With RPA@r²SCAN, we obtain for AlCuIrNb (P4/nmm) a ΔE relative to the F-43m configuration of 95.14 meV per atom.
Calculations on Co3NiSi4Zr4 (I-42m) (biaxially strained by +0.5% in the (001) plane) with DFT (PBEsol) yield a DOS near E_F (about ±0.4 eV) of 1.155 states/eV per atom, a strain energy of 0.597 meV per atom and an average in-plane stress (tensile positive) of 1.360 GPa.
With vdW-DF, we obtain for Ca4Co3Ir3Pb2 (R-3m) a DOS near E_F (about ±0.4 eV) of 1.016 states/eV per atom, a spin polarization P close to the Fermi level of -36.12 % and a maximum spin magnetic moment on a single atom of 1.367 Bohr magnetons.
Calculations on C8H2Cl4O4 (C2/m) (at 4.5 GPa) with r²SCAN+D3(BJ) yield a directionally averaged hole effective mass (harmonic mean) of 2.377 m0.
With rev-vdW-DF2, we obtain for In2La2S5Se (Cm) a directionally averaged hole effective mass (harmonic mean) of 0.766 m0.
Calculations on NiW4 (I4/m) ((001) biaxial strain, ε_∥ = -3%, ε_⊥ = 0) with MACE-MPA-0 (machine-learned potential) yield a strain energy of 43.88 meV per atom and an average in-plane stress (tensile positive) of -16.95 GPa.
With MACE-MPA-0 (machine-learned potential), we obtain for Hf3In (P63/mmc) a cell volume per atom of 21.9 Å³/atom.
With hybrid DFT (HSE06), we obtain for FeNi5 (P4/mmm) a computed bandgap energy of 0.00 eV.
With rev-vdW-DF2, we obtain for S4SnW (Pmmn) a formation energy of -0.44 eV/atom.
Calculations on Cu2InAlS2Se2 (P1) with DFT (PBEsol) yield a CBM effective mass of 0.10 m0.
Calculations on Pd5Ag2Se (I4mm) (on the lattice of Pd5Ag2Te) with PET-OMat-S (machine-learned potential) yield a C44 of 25.98 GPa and a Poisson's ratio ν_H in the Hill approximation of 0.403.
Calculations on Ba7N2Sc3 (I4/mmm) with PET-MAD-S 1.6 (machine-learned potential) yield a K_0 of 21 GPa.
With DFT-LDA, we obtain for Fe2Ir (C2/m) a DOS near E_F (about ±0.2 eV) of 1.152 states/eV per atom, a spin polarization P close to the Fermi level of 0.23 % and a maximum spin magnetic moment on a single atom of 2.332 Bohr magnetons.
With DFT (r2SCAN), we obtain for V6Cr5Zn (Immm) a DOS near E_F (about ±0.4 eV) of 0.904 states/eV per atom.
Calculations on AlBGaP3 (Imm2) with DSH yield a computed minimum direct band gap of 1.659 eV.
With DFT (PBEsol), we obtain for HgLi2SSe3Sn (Cm) (remark: doubtful) an average nearest-neighbor distance of 2.471 Å.
Calculations on F6SrV (R-3m) (magnetic moments reversed on every other (0001) plane) with hybrid DFT (HSE06) yield a maximum spin magnetic moment on a single atom of 0.957 Bohr magnetons.
With DFT (PBEsol), we obtain for AlNbRu2Co2 (Imm2) (remark: without LO-TO splitting) a highest optical phonon frequency at Γ of 380 cm-1.
With MACE-MPA-0 (machine-learned potential), we obtain for Ca4GaO8Ta (Cmmm) a cell volume per atom of 13.2 Å³/atom.
With hybrid DFT (HSE06), we obtain for Cd2Cs2KMg2RbSb4 (Fmm2) a computed minimum direct band gap of 0.897 eV and a directionally averaged hole effective mass (harmonic mean) of 0.401 m0.
With rev-vdW-DF2, we obtain for α-nitrogen (Pa-3) ([001]–[110] shear strain: +2.25%) an average nearest-neighbor distance of 1.111 Å, a shortest N–X distance (X in the first shell) of 1.111 Å and a longest N–neighbour distance in the first coordination sphere of 1.111 Å.
With DFT (PBEsol), we obtain for N4S3SeSr10 (P1) (biaxially strained by -2% in the (010) plane) a CBM effective mass of 0.28 m0.
Calculations on Ge4PbSn (P3m1) with DFT (PBEsol) yield a cell volume per atom of 27.6 Å³/atom.
With GFN1-xTB (tight binding), we obtain for S3Se5TaW3 (P3m1) a cell volume per atom of 17.9 Å³/atom.